First-principles data

one Cl atom replacing one O atom in amorphous In-Ga oxide (In:Ga atomic ratio 1:5), site-averaged; DFT-r2SCAN (remark: a learned potential made the glass; not checked against measurements; a lower hop is often missed; one hop doesn't show how mobile it is; the sites that gave a value needn't be typical); minimum single-hop activation energy for Cl migration, q = +1 2.04 eV
H interstitial in amorphous In-Ga-Zn-O (In:Ga:Zn = 4:1:1), arithmetic mean of 3 sites, each with 2 In and 1 Ga adjacent to the hydroxyl group's O atom; DFT-HSE06 (remark: a learned potential made the glass; not checked against measurements); minimum activation energy for a single proton jump to another O, charge state +1 0.74 eV
Cl interstitial in amorphous In-Ga-Zn-O (In:Ga:Zn = 2:1:1), site-averaged; HSE06 (relaxed in HSE06) (remark: a learned potential made the glass; not checked against measurements; a lower hop is often missed; one hop doesn't show how mobile it is; the sites that gave a value needn't be typical); minimum single-hop activation energy for Cl migration, q = -1 1.64 eV
interstitial H in amorphous In-Ga-Sn oxide (In:Ga:Sn = 1:1:1), mean over sites; DD-PBE0 (remark: a learned potential made the glass; not checked against measurements; in r2SCAN it would probably ionise first at some sites; a larger cell would probably lower r2SCAN's barrier at some sites); lowest elementary-step barrier for H leaving a metal to become a hydroxyl, charge -1 1.06 eV
H interstitial in amorphous In-W-Zn-O (In:W:Zn = 3:1:2), site-averaged; DD-PBE0 (remark: a learned potential made the glass; not checked against measurements); minimum activation energy for a single proton jump to another O, charge state +1 0.74 eV; lowest elementary-step barrier for H leaving a metal to become a hydroxyl, charge -1 1.00 eV
interstitial H in amorphous In-Hf oxide (In:Hf = 5:1), mean over sites; DFT-HSE06 (remark: a learned potential made the glass; not checked against measurements; in r2SCAN it would probably ionise first at some sites); lowest barrier for a single H hop between metal atoms, charge state -1 0.88 eV
vacant O site in amorphous In–Ga–Mg oxide (In:Ga:Mg = 1:1:1), site-averaged; DD-PBE0 (remark: a learned potential made the glass; not checked against measurements); lowest single-step vacancy migration energy, charge state +2 0.65 eV
Cl interstitial in amorphous In-Ga-Zn-O (In:Ga:Zn = 1:2:1), site-averaged; DFT-HSE06 (remark: a learned potential made the glass; not checked against measurements; a lower hop is often missed; one hop doesn't show how mobile it is); minimum single-hop activation energy for Cl migration, q = -1 1.30 eV
interstitial O in amorphous Ga-Zn oxide (Ga:Zn = 1:5), mean over sites; HSE06 (relaxed in HSE06) (remark: a learned potential made the glass; not checked against measurements; it may sooner change its charge at most sites; a lower hop is often missed); lowest single-hop barrier (charge 0, the O-O bond passes to another pair of O) 1.49 eV
interstitial O in amorphous In-Zn-O with an In/Zn atomic ratio of 1/2, site-averaged; HISS (remark: a learned potential made the glass; not checked against measurements; it may sooner change its charge at some sites; a lower hop is often missed); lowest single-hop barrier (charge -2, the spare oxide ion moves on) 0.88 eV
Cl interstitial in amorphous In-Ga-Zn-O (In:Ga:Zn = 3:1:1), site-averaged; HSE06 (relaxed in HSE06) (remark: a learned potential made the glass; not checked against measurements; a lower hop is often missed; one hop doesn't show how mobile it is); minimum single-hop activation energy for Cl migration, q = -1 1.02 eV
(H2)_i in amorphous In–Ga–Zn–O (In:Ga:Zn = 2:2:1), mean over sites beside voids; DD-PBE0 (remark: a learned potential made the glass; not checked against measurements); minimum energy barrier for one H2 hop to another site at charge 0 0.62 eV
oxygen vacancy in amorphous SnO2, site-averaged; HISS (remark: a learned potential made the glass; not checked against measurements); lowest single-step vacancy migration energy, charge state +2 0.83 eV
interstitial H in amorphous Sn-Zn-O with an Sn/Zn atomic ratio of 2/1, site-averaged; DFT-HSE06 (remark: a learned potential made the glass; not checked against measurements; in r2SCAN it would probably ionise first at most sites; a larger cell would probably lower r2SCAN's barrier at some sites); lowest barrier for a single H hop between metal atoms, charge state -1 0.83 eV
F interstitial defect in amorphous InGaZnO4, mean over 3 sites with 1 In + 2 Zn around the defect's anion; DFT-HSE06 (remark: a learned potential made the glass; not checked against measurements; a lower hop is often missed; one hop doesn't show how mobile it is); minimum single-hop activation energy for F migration, q = -1 1.07 eV
O interstitial in amorphous In-Ga-Zn-O (In:Ga:Zn = 1:3:2), site-averaged; HISS (remark: a learned potential made the glass; not checked against measurements; it may sooner change its charge at most sites; a lower hop is often missed); lowest single-hop barrier (charge 0, the O-O bond passes to another pair of O) 1.79 eV
vacant O site in amorphous In–Sn–Zn oxide (In:Sn:Zn = 1:1:1), site-averaged; DFT-r2SCAN (remark: a learned potential made the glass; not checked against measurements); lowest single-step vacancy migration energy, charge state +2 0.57 eV
(O2)_i in amorphous In–Ga–Zn–O (In:Ga:Zn = 1:1:2), mean over sites beside voids; DFT-r2SCAN (remark: a learned potential made the glass; not checked against measurements; it may sooner change its charge at most sites; a lower hop is often missed; one hop doesn't show how mobile it is; the sites that gave a value needn't be typical); minimum energy barrier for one O2 hop to another site at charge 0 1.66 eV
an interstitial H2 molecule in amorphous In2O3, mean over sites beside voids; HISS (remark: a learned potential made the glass; not checked against measurements); minimum energy barrier for one H2 hop to another site at charge 0 0.70 eV
an O vacancy holding one H in amorphous In-Ge oxide (In:Ge = 5:1), mean over 7 sites with 4 In around the site; DFT-HSE06 (remark: a learned potential made the glass; not checked against measurements; in r2SCAN it would probably ionise first at some sites); lowest elementary-step barrier for H leaving a metal to become a hydroxyl, charge +1 1.26 eV
interstitial H in amorphous In-La-O with an In/La atomic ratio of 5/1, site-averaged; DD-PBE0 (remark: a learned potential made the glass; not checked against measurements; a larger cell would probably lower r2SCAN's barrier at some sites); lowest elementary-step barrier for H leaving a metal to become a hydroxyl, charge -1 1.19 eV
one F atom replacing one O atom in amorphous In-Zn oxide (In:Zn atomic ratio 2:1), site-averaged; HISS (remark: a learned potential made the glass; not checked against measurements; a lower hop is often missed; one hop doesn't show how mobile it is; the sites that gave a value needn't be typical); minimum single-hop activation energy for F migration, q = +1 1.31 eV